DFT results

Q: What does DFT-r2SCAN give for the neutral V_N defect (site 4 of 4) in α-trigermanium tetranitride (28-atom cell, N-rich) (remark: doubtful: it includes the strain energy of another functional's geometry)?
A: The formation energy is 3.30 eV.

Q: What does PET-OMat-S (machine-learned potential) give for the neutral V_Sb defect (5-fold site) in AgSb3Ta2 (space group P-4m2, #115) (24-atom cell, from the pure elements)?
A: The formation energy is 3.32 eV.

Task: estimate the SevenNet-l3i5 (machine-learned potential) result for the neutral Cu_Zn defect in Be4CuZn (space group F-43m, #216) (48-atom cell, from the pure elements).
Answer: formation energy -0.69 eV

Task: estimate the DFT-PBEsol result for a neutral Al interstitial in GaAlP2 (space group Pmn21) (32-atom cell, from the pure elements) (remark: doubtful: it includes the strain energy of another functional's geometry).
Answer: formation energy 3.42 eV